{"formula": "AlN (10-10) face with all top aluminum sites singly occupied by NH2 and all top nitrogen sites singly occupied by hydrogen", "case": "surface N atom (bonded to H and Al, and to Ta of the adsorbate; accepting an H bond from N, donating an H bond to N; level with the adsorbate-free surface's top heavy atom) beside the adsorbed product of the step N-H* + N-Ta(NH2)4* → (N)2Ta(NH2)3* + NH3 (earlier: TaCl5 binds at N-H and loses Cl as HCl, then NH3 replaces the grafted group's Cl with NH2, releasing HCl (four times)), 1.08 nm⁻² coverage", "xc": "HSE06 ΔSCF on r2SCAN+rVV10 geometries", "remark": "its lab check passed, but had no case like this; one NH2 had gained or lost an atom beforehand, which the equation doesn't show; the product may have lower forms", "binding energy Eb of the nitrogen 1s level with respect to the vacuum level of the surface without adsorbates (calibrated to one measured line) [eV]": 400.73, "N 1s binding energy shift relative to the substrate peak [eV]": -0.21}
{"formula": "cubic indium arsenide", "sg": "F-43m, #216", "case": "under equibiaxial tensile strain in the (100) plane, relaxed along the normal", "xc": "DFT (r2SCAN)", "mean in-plane true stress σ∥ (biaxial ε = 12%) [GPa]": 6.46, "mean in-plane true stress σ∥ (biaxial ε = 14%) [GPa]": 7.17, "mean in-plane true stress σ∥ (biaxial ε = 16%) [GPa]": 7.84, "mean in-plane true stress σ∥ (biaxial ε = 18%) [GPa]": 8.32, "mean in-plane true stress σ∥ (biaxial ε = 20%) [GPa]": 8.58, "mean in-plane true stress σ∥ (biaxial ε = 21%) [GPa]": 8.58}
{"formula": "monoclinic gallium oxide", "case": "C_O–Ge_Ga complex, charge 0, spin 1/2, on the Ga site with 4 O at a mean 1.84 Å and the O site with 3 Ga at a mean 1.87 Å, about C1 symmetry, nucleus: Ge with 3 O at 1.79 to 1.81 Å and 1 C at 1.83 Å, part of the defect, 1.83 Å from the atom with the most spin", "xc": "r2SCAN on HSE06 geometries", "remark": "the isotropic part lacks core polarization", "isotropic ⁷³Ge hyperfine constant [MHz]": 28.2, "⁷³Ge dipolar hyperfine constant T (A∥ = a_iso + 2T) [MHz]": -1.40}
{"formula": "4H-silicon carbide", "case": "point defect Cr_i, 4H polytype, charge +1, 1 unpaired electron(s), no free-carrier scattering, 1×10²⁰ defects/cm³, direction-averaged", "xc": "HSE06 (partly with r2SCAN force constants) + T-matrix and Boltzmann transport", "remark": "the same calculation in r2SCAN missed its lab check on dopants that give free carriers; the defect's scattering is probably a little low; leaves out scattering by the defect's spin or reorientation", "thermal conductivity (lattice part, 200 K) [W m⁻¹ K⁻¹]": 408, "thermal conductivity (lattice part, 400 K) [W m⁻¹ K⁻¹]": 175, "thermal conductivity (lattice part, 600 K) [W m⁻¹ K⁻¹]": 117}